Computed values

PBEsol run on monoclinic Cu7InO4 (P2/m, no. 10), V_O (q = 0) defect (3-fold site), 24-atom cell finished: mean outward shift of the defect site's first shell of neighbours = -0.208 Å, largest shift of a host atom = 0.550 Å
r²SCAN run on tetragonal MoO6Sr2Zn, V_Sr (q = 0) defect, 30-atom cell finished: mean outward shift of the defect site's first shell of neighbours = 0.060 Å, largest shift of a host atom = 0.324 Å
PBEsol run on tetragonal Fe3Mn5 (I4/mmm, no. 139), V_Fe (q = 0) defect (next to 2 Fe and 10 Mn), 32-atom cell (remark: doubtful) finished: mean outward shift of the defect site's first shell of neighbours = -0.030 Å, largest shift of a host atom = 0.055 Å
PBE run on CuPt-ordered AsGa2P, As_P (q = 0) defect, 28-atom cell finished: mean outward shift of the defect site's first shell of neighbours = 0.068 Å, largest shift of a host atom = 0.069 Å